HSE06 hybrid DFT gives LuAgS2 (space group #109) (3 GPa) a change in volume of -4.123 %.